DFT results

* Y₆P₃Te₂S [#12]: DFT (r2SCAN) mean atomic volume 24.7 Å^3/atom
* Cs₂PbZn₂Se₄ (cesium lead zinc selenide) [#12]: DFT (r2SCAN) hole eff. mass (directional harmonic avg.) 1.069 m_e, GH 15.82 GPa, isotropic Young's modulus in the Voigt–Reuss–Hill (VRH) scheme 39.66 GPa, ν (Hill average) 0.254, speed of sound (longitudinal, polycrystalline) 2.961 km s⁻¹